{"formula": "α-cristobalite SiO2(101) with 4.9 single silanols per nm²", "case": "O atom (in C5H5MgO3; bonded to C and O; accepting an H bond from O; one of 2 alike) of the adsorbed product of the step O-Mg(C5H5)* + O3 → O-Mg(C5H5O3)* (earlier: MgCp2 binds at O-H and loses Cp as CpH), coverage 0.61 per nm²", "xc": "r2SCAN+rVV10", "remark": "the product may have lower forms", "d_O-C [Å]": 1.46, "O-O bond distance [Å]": 1.48, "hydrogen-bond distance to the H of the donor O–H group [Å]": 1.79, "Δz above the uppermost heavy atom of the adsorbate-free surface [Å]": 1.5}
{"formula": "Re_6 cluster on the clean MgO(100) surface", "case": "most stable three-dimensional or standing geometry", "xc": "r2SCAN+rVV10", "shortest Re-Re internuclear distance in the cluster [Å]": 2.39, "closest contact with a surface O atom [Å]": 2.02, "Bader net charge on the supported cluster (positive = electron-deficient) [e]": -0.33, "Hirshfeld-partitioned net spin moment on the supported cluster [μ_B]": 1.8, "cluster–support adhesion energy, E_adh (gas-phase cluster fixed in the adsorbed geometry as reference, positive for binding) [eV]": 4.97}
{"formula": "gas-phase proton-transfer reaction SiHBr3 + H2 → SiH2Br2 + HBr", "xc": "ωB97X-D3(BJ)", "d(Si–H) of the new bond in the first product [Å]": 1.47, "MBO(Si–H) for the new bond in the first product": 0.95, "Hirshfeld atomic charge of silicon in product 1 [e]": 0.30, "length of the newly formed H–Br bond in the second product [Å]": 1.42, "H–Br Mayer bond order in the second product (new bond)": 0.99}
{"formula": "Al-terminated NiAl(100) with one Al atom in the surface plane replaced by Ti", "xc": "r2SCAN+rVV10 on rescaled rev-vdW-DF2 geometries", "remark": "the same calculation in rev-vdW-DF2 missed its lab check on pure metals; the clean slab may be magnetic", "E_sub (Ti replacing Al, solid Ti and Al as references) [eV]": 0.36}
{"formula": "Ga DB backed by three As atoms near the In0.5Ga0.5As(110)/Al2O3 interface", "case": "1.2 Å into the In0.5Ga0.5As from interface 1, the upper (110) face of In0.5Ga0.5As against Al2O3, total charge 0, reaction: Ga-H + H′2 → Ga-H′ + HH′", "xc": "r2SCAN + transition-state theory with a kT/h prefactor", "remark": "one path at one site in one model; not checked against measurements", "log10 of the zero-point-energy-corrected forward reaction frequency in Hz (s⁻¹) at 125 °C": 3.7, "log10 of the zero-point-energy-corrected forward reaction frequency in Hz (s⁻¹) at 400 °C": 7.7, "log10 of the reverse-reaction rate per second with zero-point vibrational energy correction, 125 °C": -2.7, "log10 of the reverse-reaction rate per second with zero-point vibrational energy correction, 400 °C": 3.9}
{"formula": "reaction 3 Mo(N(CH3)2)4(g) + SiHCl3(g) → Mo3Si(s) + 12 CH3NCH2(g) + 5 H2(g) + 3 HCl(g)", "xc": "CCSD(T) with measured sublimation enthalpies and rev-vdW-DF2's formation energy of the solid", "enthalpy change of the reaction at 298 K [eV]": 6.76}
{"formula": "bare GaAs(110)", "case": "etch step (*As)2(*AsH)GaBr → the surface without it + GaBr(g) (GaBr leaving; once the site has reacted with 1 HBr), 1.35 nm² cell", "xc": "RPBE//r2SCAN+rVV10", "remark": "not checked against measurements; a spin crossing wasn't calculated; it's only for a move to another site; the saddle may be that of another motion", "ΔE_overall (maximum of later-state minus earlier-state energy, incl. desorption) [eV]": 2.10}
{"formula": "Mo(110), with half a layer of O in threefold hollows (2×1)", "case": "C atom (in C8H21N2Si; bonded to 2 H, N and C; one of 4 alike) of reacted SiH2(NEt2)2 (split into C8H21N2Si (on O) and H (on Mo)), coverage 0.55 per nm²", "xc": "PBEsol ΔSCF on r2SCAN+rVV10 geometries", "remark": "not checked against measurements; other products may be lower", "core-level C 1s binding-energy shift (relative to C bonded to 2 H, N and C in gaseous SiH2(NEt2)2, after adding the adsorbate-free surface's work function) [eV]": -0.46}
{"formula": "substitutional Hf on the Ta site in amorphous Ta50Si20N30", "case": "averaged over the different sites", "xc": "r2SCAN meta-GGA", "remark": "a learned potential made the glass", "Bader charge of Hf [e]": 1.60, "atomic volume of Hf from Bader analysis [Å3]": 13.2, "Hf magnetic moment [μ_B]": 0, "distance from Hf to its nearest neighbor [Å]": 2.16}
{"formula": "monolayer ZrSe2 on a polar monolayer of CuBiP2Se6", "case": "√3×√3 on 1×1 cells, rotated by 30°, the polar layer strained to fit, as the polar layer's dipole switches from away from ZrSe2 to toward it", "xc": "rev-vdW-DF2", "remark": "not checked against measurements; sensitive to the choice of valence shells", "energy change per unit area [meV/Å^2]": -0.21}
{"formula": "bond-breaking step that turns adsorbed CHCHCCHC into adsorbed CHCHCCC plus hydrogen adatom on Co/Si-terminated CoSi2(110)", "xc": "harmonic transition-state theory on r2SCAN+rVV10//rev-vdW-DF2", "remark": "the same calculation in rev-vdW-DF2 missed its lab check on barriers", "log10(k_f/s⁻¹) at 200 °C": 3.2, "log10(k_f/s⁻¹) at 300 °C": 5.0, "log10(k_f/s⁻¹) at 400 °C": 6.2, "log10 of the reverse reaction rate per site in s⁻¹ at unit coverages and 300 °C": 7.4}
{"formula": "ferroelectric orthorhombic hafnium(IV) oxide", "case": "Y–Y defect pair (YHf–YHf), q = -1, S = 1/2, approximately C1 symmetry", "xc": "r2SCAN on HSE06 geometries", "remark": "this charge is never the stable one; the electron may be partly the host's own", "net spin magnetization summed over all Hf sites [electrons]": -0.04, "net spin magnetization summed over all O sites [electrons]": 1.04, "net spin magnetization summed over all Y sites [electrons]": 0.00}
{"formula": "Cu3Al", "sg": "Pmmn", "case": "free-standing 0.74 nm diameter [001] nanowire, with the a axis shorter than b, 16 atoms per repeat, as Al4Cu12, 300 K, current along the wire", "xc": "RPBE on rescaled r2SCAN geometries", "remark": "not checked against measurements", "ballistic conductance G with a rigid -0.2 eV shift of the Fermi level [G₀]": 4.39, "ballistic conductance G with a rigid -0.1 eV shift of the Fermi level [G₀]": 5.20, "ballistic conductance G with a rigid +0.1 eV shift of the Fermi level [G₀]": 6.56, "ballistic conductance G with a rigid +0.2 eV shift of the Fermi level [G₀]": 6.24}
{"formula": "amorphous InGaO_x (In/Ga = 1/5)", "case": "O atom (bonded to 1 In and 2 Ga; 2.82 Å from the defect) at interstitial H (charge -1; as H on metal; nearest metals Ga at 1.5 Å, Ga at 2.6 Å, Ga at 2.7 Å, In at 2.8 Å and Ga at 3.1 Å)", "xc": "HSE06 on r2SCAN geometries", "remark": "such values missed their lab check; a learned potential made the glass; usually not the lowest form at this charge; includes a lasting rearrangement of the glass; the sign means little, as η is near 1", "C_Q (e²qQ/h) of ¹⁷O [MHz]": 5.10}
{"formula": "β-Si3N4(0001) surface terminated with 6.0 NH2 and 6.0 NH per nm²", "case": "band of the bend of NH bonded to two Si (mixed with the antisymmetric Si-N stretch of NH bonded to two Si; the 2nd highest in wavenumber of 3 such; one mode per cell) at the reacting site after the step N-HfCl3* + NH3 → N-HfCl2(NH2)* + HCl (earlier: HfCl4 binds at N-H and loses Cl as HCl), lateral cell size 1.5 nm²", "xc": "DFT (PBEsol)", "remark": "not checked against measurements; the product may have lower forms", "absolute IR intensity A per cell (E-field perpendicular to the surface) [km/mol]": 2.2}
{"formula": "bare wurtzite ZnO(10-10)", "case": "ordered monolayer of the phosphonic acid C12H24F3O3P (R-PO(OH)2 → RPO3H* + H*, R = 12,12,12-trifluorododecyl, H* on a surface anion), 2.39 molecules per nm², 2 per cell", "xc": "rev-vdW-DF2", "remark": "protons moved, so the layer isn't quite the equation's product", "number of gauche dihedrals in the tail chains [per cell]": 0, "average number of bonds to the surface [per molecule]": 2, "bond length ⟨r(O_mol–Zn_surf)⟩ [Å]": 1.94}
{"formula": "a-InGaZnO (In:Ga:Zn = 1:2:1)", "case": "O atom (neighbours In at 2.12 Å (which has 5 O), In at 2.18 Å (5 O), In at 2.19 Å (5 O), In at 2.23 Å (6 O); 2.71 Å from the defect) at an O vacancy (charge +2; the missing O was bonded to 2 In, 1 Ga and 1 Zn; nearest metals In at 2.3 Å, In at 2.5 Å, Ga at 2.5 Å, Zn at 2.5 Å and In at 3.3 Å), broadening of 1 eV, energy axis shifted so the ZnO peak matches experiment", "xc": "r2SCAN with half a core hole", "remark": "such values missed their lab check; a learned potential made the glass", "O K-edge absorption threshold (taken at a cross-section of 0.25 Mb) [eV]": 531.18, "center of mass of the O K-edge XAS spectrum between 528 and 548 eV [eV]": 538.24, "photon energy of the 1st of 2 absorption maxima at the oxygen K edge [eV]": 533.9, "energy of the 2nd of 2 peaks in the O K-edge XANES [eV]": 541.1}
{"formula": "cleavage of the Al–N bond by aqueous HF2⁻ in the Al(OH)F(H2O)-NHAl(OH)2(H2O) cluster model of AlN", "case": "3 additional explicit water molecules, 1 M etchant, pathway in which the metal first binds the incoming group", "xc": "ωB97M-V/SMD//B3LYP-D4", "remark": "this method missed its lab check; the change with temperature is unreliable; rough, as its top isn't a saddle; the metal has fewer neighbors than in many solids, so may react far more easily than its film; the metal may hold too few waters; ωB97M-V's barriers on metals are below measured ones; forms with a further bridge, which can be much lower, were left out", "activation free energy at 80 °C (largest rise from the reactants or any earlier minimum) [kJ mol⁻¹]": 43.7, "log10 of the pseudo-first-order Eyring rate constant per bond in s⁻¹ at 80 °C and 1 mol/L etchant": 6.4}
{"formula": "monoclinic ZrO2", "sg": "P21/c", "case": "Sr on Zr's site next to a vacancy of O, charge -1, spin 1/2, on the O site with 3 Zr at a mean 2.09 Å, about C1 symmetry, nucleus: O with 4 Zr at 2.17 to 2.33 Å, 2.18 Å from the atom with the most spin", "xc": "HSE06 hybrid DFT", "l = 1 component of the spin population in the atom's PAW sphere [electrons]": 0.015}
{"formula": "SiH3CH3 on Ru/Si-terminated RuSi(110) (CsCl type) with 13.4 O/nm² precoverage", "case": "simulation cell of 0.97 nm² in the surface plane", "xc": "RPBE//rev-vdW-DF2", "remark": "the same calculation in rev-vdW-DF2 missed its lab check on clean surfaces; the surface itself rearranges; the layer rearranges into a lower form than its reference; it may split as it lands; may include a further rebuilding of the surface; it binds differently on the clean surface", "E_ads − E_ads(clean surface), positive if weaker [eV]": 1.08}
{"formula": "InGaZnO4 in the amorphous state", "case": "O atom (bonded to 2 In and 2 Zn; 3.68 Å from the defect) at an O vacancy with one H 3.5 Å away (charge -1; as H on metal; the missing O was bonded to 3 In and 1 Zn; the metals nearest to the vacant site are Zn at 1.5 Å, Zn at 1.7 Å, Zn at 1.8 Å, Zn at 2.4 Å and Zn at 3.2 Å)", "xc": "HSE06 on r2SCAN geometries", "remark": "such values missed their lab check; a learned potential made the glass; metals trap two of the electrons, and in HSE06 such forms are almost never as stable as charge +1; includes a lasting rearrangement of the glass", "C_Q (e²qQ/h) of ¹⁷O [MHz]": 2.93}
{"formula": "nickel disilicide", "sg": "Fm-3m", "case": "copper atoms randomly occupying silicon lattice sites, 4% of Si sites, equivalent to 2.9 per 100 total lattice sites, no thermal vibrations, isotropic average", "xc": "r2SCAN + Kubo-Greenwood on PBEsol geometries", "residual resistivity ρ_0 [micro-ohm cm]": 16.1, "ratio of residual resistivity ρ_0 to defect content [μΩ cm per % of sites]": 5.6}
{"formula": "ZnMgSe2", "sg": "P-4m2", "case": "Mn atom occupying a Zn lattice site (MnZn), ordered alloy, under the most favorable growth conditions for the defect, Δμ_Mn = -1.79 eV and Δμ_Zn = -1.46 eV relative to the elemental phases", "xc": "r2SCAN+rVV10 with HSE06 band edges", "remark": "not converged with the cell's size; not checked against measurements", "defect formation energy ΔH_D,q (q = +1, E_F = E_V) [eV]": -0.14}
{"formula": "reaction Zr(cyclo[CCHCHCHCH])(Cp)* → Zr(Cp)* + cyclo[CCHCHCHCH]* on Al-terminated D023-ZrAl3(110)", "xc": "rev-vdW-DF2", "remark": "this method missed its lab check; an adsorbate's ring lies on the surface, and has nearly left its metal", "intrinsic activation energy of the surface step, from the adsorbed reactant [eV]": 0.97}